Compound & Space group & Functional & Energy of formation [eV per atom] & lab value \\
\hline
CaB$_2$O$_4$ & P2$_1$ & DFT-r2SCAN & -2.89 & CaB2O4 (Pbcn): formation enthalpy = -2022.1 kJ/mol (298 K) \\
barium lanthanum tin oxide BaLaSn$_2$O$_6$ & R32 & r2SCAN+rVV10 & -2.53 & - \\